Simulation summary

Ga3AlN4 in C2/m was studied in GLLB-SC (remark: doubtful), where its harmonic average of the effective mass of holes over crystal directions equals 0.930 m₀.
Al2B2N3As in P-6m2 was studied in DFT-LDA, where its harmonic average of the effective mass of holes over crystal directions equals 0.137 m₀.
LaTaO4 in P4/mmm (on the lattice of LuTaO4) was studied in DFT (PBEsol) (remark: doubtful), where its harmonic average of the effective mass of holes over crystal directions equals 1.008 m₀.
Within optB88-vdW, CdZnGa4O8 in F-43m (remark: doubtful) is found to have a harmonic average of the effective mass of holes over crystal directions of 2.027 m₀.
Within mBJ, LaYIn2O6 in P3m1 (at 3 GPa) is found to have a harmonic average of the effective mass of holes over crystal directions of 4.629 m₀.
HgCd4Te5 in I-4 was studied in r2SCAN meta-GGA, where its harmonic average of the effective mass of holes over crystal directions equals 0.161 m₀.
CdMgSn2O6 in R3 (+1.2% biaxial strain in the (11-20) plane) was studied in r²SCAN+D3(BJ), where its harmonic average of the effective mass of holes over crystal directions equals 2.292 m₀.
cubic STO (+2% uniaxial strain along [001]) was studied in r2SCAN meta-GGA (remark: doubtful), where its harmonic average of the effective mass of holes over crystal directions equals 1.177 m₀.
Within r²SCAN+D4, In3AlN4 in Pm is found to have a harmonic average of the effective mass of holes over crystal directions of 0.276 m₀.
cotunnite-type tin(II) chloride in Pnma was studied in GLLB-SC, where its harmonic average of the effective mass of holes over crystal directions equals 1.306 m₀.
Within PBE+D3(BJ), PbSnP2 in R3m is found to have a harmonic average of the effective mass of holes over crystal directions of 0.414 m₀.
SnGeSi2O8 in P3 (at 4 GPa) was studied in DFT (PBE) (remark: doubtful), where its harmonic average of the effective mass of holes over crystal directions equals 2.122 m₀.